Task: estimate the rev-vdW-DF2 result for Cl in place of one Si atom 5.4 Å below the Si-terminated C49-TiSi2(021) surface (axes a < c < b) (remark: the real surface would probably be partly covered by its own adatoms).
Answer: Δz of Cl from the topmost clean-surface atoms (positive outward) -5.36 Å, Cl offset from the lattice site 0.10 Å, distance between Cl and the closest Ti atom 2.51 Å, distance between Cl and the closest Si atom 2.69 Å, QTAIM charge of Cl -0.84 e and maximum host-atom displacement Δr_max 0.54 Å

Task: estimate the rev-vdW-DF2 result for Cl at a subsurface interstitial site of the Al/Rh-terminated RhAl(110) surface (1.3 Cl atoms/nm², most stable site 2.15 to 4.3 Å deep).
Answer: Δz of Cl from the topmost clean-surface atoms (positive outward) -2.88 Å, distance between Cl and the closest Al atom 2.17 Å, distance between Cl and the closest Rh atom 2.20 Å and QTAIM charge of Cl -0.93 e

Q: What does rev-vdW-DF2 give for substitutional Cl on one Al site 4.0 Å below the Al-terminated Al3Ta(110) surface?
A: The Δz of Cl from the topmost clean-surface atoms (positive outward) is -3.62 Å, the Cl offset from the lattice site is 0.35 Å, the distance between Cl and the closest Ta atom is 2.43 Å, the distance between Cl and the closest Al atom is 2.82 Å, the QTAIM charge of Cl is -0.93 e and the maximum host-atom displacement Δr_max is 0.11 Å.

Task: estimate the rev-vdW-DF2 result for Cl in place of one Nb atom 1.2 Å below the Si-terminated NbSi2(10-12) surface (Cl relaxes off the site) (remark: a host atom moved far off its site; metastable, as the impurity lies lower away from the site).
Answer: Δz of Cl from the topmost clean-surface atoms (positive outward) 0.41 Å, Cl offset from the lattice site 2.07 Å, distance between Cl and the closest Si atom 2.38 Å, distance between Cl and the closest Nb atom 2.77 Å, QTAIM charge of Cl -0.65 e and maximum host-atom displacement Δr_max 1.24 Å

Q: What does rev-vdW-DF2 give for Cl in place of one Si atom in the top plane of the Si-terminated tetragonal WSi2(112) surface (Cl relaxes off the site) (remark: metastable, as the impurity lies lower away from the site)?
A: The Δz of Cl from the topmost clean-surface atoms (positive outward) is 0.99 Å, the Cl offset from the lattice site is 1.53 Å, the distance between Cl and the closest W atom is 2.41 Å, the QTAIM charge of Cl is -0.56 e and the maximum host-atom displacement Δr_max is 0.30 Å.

Task: estimate the rev-vdW-DF2 result for substitutional Cl on one Al site 1.1 Å below the Al-terminated Al3Ti(110) surface (Cl relaxes off the site).
Answer: Δz of Cl from the topmost clean-surface atoms (positive outward) 0.10 Å, Cl offset from the lattice site 1.20 Å, distance between Cl and the closest Al atom 2.77 Å, distance between Cl and the closest Ti atom 2.85 Å, QTAIM charge of Cl -0.89 e and maximum host-atom displacement Δr_max 0.26 Å

Task: estimate the rev-vdW-DF2 result for Cl in place of one Ru atom in the top plane of the stepped Ru(10-15) surface (Cl relaxes off the site).
Answer: Δz of Cl from the topmost clean-surface atoms (positive outward) 1.45 Å, Cl offset from the lattice site 2.20 Å, distance between Cl and the closest Ru atom 2.37 Å, QTAIM charge of Cl -0.46 e and maximum host-atom displacement Δr_max 0.10 Å

Task: estimate the rev-vdW-DF2 result for substitutional Cl on one Si site 5.3 Å below the Si-terminated ZrSi2(021) surface (axes c < a < b).
Answer: Δz of Cl from the topmost clean-surface atoms (positive outward) -5.20 Å, Cl offset from the lattice site 0.10 Å, distance between Cl and the closest Zr atom 2.79 Å, distance between Cl and the closest Si atom 2.82 Å, QTAIM charge of Cl -0.73 e and maximum host-atom displacement Δr_max 0.30 Å

Q: What does rev-vdW-DF2 give for one substitutional chlorine atom on the molybdenum sublattice 2.3 Å beneath the Mo/Si-terminated (110) facet of tetragonal-phase MoSi2 (Cl relaxes off the site) (remark: a host atom moved far off its site; metastable, as a structure with a displaced host atom lies over 1 eV lower)?
A: The Δz of Cl from the topmost clean-surface atoms (positive outward) is -2.21 Å, the Cl offset from the lattice site is 1.08 Å, the distance between Cl and the closest Si atom is 2.37 Å, the distance between Cl and the closest Mo atom is 2.47 Å, the QTAIM charge of Cl is -0.73 e and the maximum host-atom displacement Δr_max is 1.35 Å.

Task: estimate the rev-vdW-DF2 result for Al/Co-terminated CoAl(110) with one outermost Al atom replaced by Cl (Cl relaxes off the site).
Answer: Δz of Cl from the topmost clean-surface atoms (positive outward) 1.45 Å, Cl offset from the lattice site 1.94 Å, distance between Cl and the closest Co atom 2.22 Å, QTAIM charge of Cl -0.49 e and maximum host-atom displacement Δr_max 0.16 Å

Q: What does rev-vdW-DF2 give for Cl-doped W(110) (one substitutional dopant, site 2.2 Å below the surface)?
A: The Δz of Cl from the topmost clean-surface atoms (positive outward) is -1.69 Å, the Cl offset from the lattice site is 0.47 Å, the distance between Cl and the closest W atom is 2.36 Å, the QTAIM charge of Cl is -0.72 e and the maximum host-atom displacement Δr_max is 0.12 Å.

Task: estimate the rev-vdW-DF2 result for Cl in place of one Al atom in the top plane of the Al-terminated γ-TiAl(110) surface (indices of the four-atom cell, Cl relaxes off the site).
Answer: Δz of Cl from the topmost clean-surface atoms (positive outward) 0.81 Å, Cl offset from the lattice site 2.19 Å, distance between Cl and the closest Al atom 2.37 Å, distance between Cl and the closest Ti atom 2.52 Å, QTAIM charge of Cl -0.84 e and maximum host-atom displacement Δr_max 0.28 Å

Task: estimate the rev-vdW-DF2 result for Cl at a subsurface interstitial site of the Ni/Si-terminated NiSi(111) surface (axes b < a < c, 1.3 Cl atoms/nm², most stable site 2.15 to 4.3 Å deep) (remark: a whole plane shifted sideways, so it may depend on the slab's size; metastable, as a structure with a displaced host atom lies over 1 eV lower).
Answer: Δz of Cl from the topmost clean-surface atoms (positive outward) -2.25 Å, distance between Cl and the closest Ni atom 2.08 Å, distance between Cl and the closest Si atom 2.37 Å and QTAIM charge of Cl -0.67 e

Task: estimate the rev-vdW-DF2 result for Si-terminated Mo3Si(110) with one Mo atom 2.4 Å below the surface replaced by Cl (remark: metastable, as a structure with a displaced host atom lies over 1 eV lower).
Answer: Δz of Cl from the topmost clean-surface atoms (positive outward) -2.00 Å, Cl offset from the lattice site 0.62 Å, distance between Cl and the closest Mo atom 2.30 Å, distance between Cl and the closest Si atom 2.41 Å, QTAIM charge of Cl -0.75 e and maximum host-atom displacement Δr_max 0.23 Å

Task: estimate the rev-vdW-DF2 result for Cl-doped Pd(100) (one substitutional dopant, site 1.9 Å below the surface) (remark: metastable, as the impurity lies over 1 eV lower away from the site).
Answer: Δz of Cl from the topmost clean-surface atoms (positive outward) -2.25 Å, Cl offset from the lattice site 0.32 Å, distance between Cl and the closest Pd atom 2.58 Å, QTAIM charge of Cl -0.31 e and maximum host-atom displacement Δr_max 0.07 Å

Task: estimate the rev-vdW-DF2 result for subsurface Cl interstitial in Ir(111) (1.7 Cl atoms/nm², most stable site 2.15 to 4.3 Å deep) (remark: a whole plane shifted sideways, so it may depend on the slab's size; metastable, as a structure with a displaced host atom lies over 1 eV lower).
Answer: Δz of Cl from the topmost clean-surface atoms (positive outward) -2.32 Å, distance between Cl and the closest Ir atom 2.28 Å and QTAIM charge of Cl -0.28 e

Task: estimate the rev-vdW-DF2 result for a single Cl impurity on a lattice site in the uppermost plane of the stepped (211) surface of Rh (Cl relaxes off the site).
Answer: Δz of Cl from the topmost clean-surface atoms (positive outward) 1.22 Å, Cl offset from the lattice site 2.27 Å, distance between Cl and the closest Rh atom 2.36 Å, QTAIM charge of Cl -0.40 e and maximum host-atom displacement Δr_max 0.11 Å

Q: What does rev-vdW-DF2 give for the Cl_Co defect 3.8 Å beneath the Co/Si-terminated (110) surface of CoSi2?
A: The Δz of Cl from the topmost clean-surface atoms (positive outward) is -3.62 Å, the Cl offset from the lattice site is 0.17 Å, the distance between Cl and the closest Si atom is 2.61 Å, the QTAIM charge of Cl is -0.81 e and the maximum host-atom displacement Δr_max is 0.53 Å.

Q: What does rev-vdW-DF2 give for Si/Ti-terminated Ti5Si3(0001) with one outermost Si atom replaced by Cl (remark: metastable, as the impurity lies lower away from the site)?
A: The Δz of Cl from the topmost clean-surface atoms (positive outward) is 0.75 Å, the Cl offset from the lattice site is 0.75 Å, the distance between Cl and the closest Ti atom is 2.55 Å, the QTAIM charge of Cl is -0.80 e and the maximum host-atom displacement Δr_max is 0.54 Å.

Q: What does rev-vdW-DF2 give for Al-terminated RuAl(100) with one Ru atom 4.3 Å below the surface replaced by Cl?
A: The Δz of Cl from the topmost clean-surface atoms (positive outward) is -4.58 Å, the Cl offset from the lattice site is 0.52 Å, the distance between Cl and the closest Al atom is 2.35 Å, the distance between Cl and the closest Ru atom is 2.64 Å, the QTAIM charge of Cl is -0.88 e and the maximum host-atom displacement Δr_max is 0.28 Å.

Task: estimate the rev-vdW-DF2 result for interstitial chlorine just below the silicon-terminated (111) surface of NiSi2 (2.0 Cl atoms/nm², most stable site up to 2.58 Å deep) (remark: a host atom moved far off its site; metastable, as a structure with a displaced host atom lies over 1 eV lower).
Answer: Δz of Cl from the topmost clean-surface atoms (positive outward) -2.25 Å, distance between Cl and the closest Ni atom 2.13 Å, distance between Cl and the closest Si atom 2.15 Å and QTAIM charge of Cl -0.84 e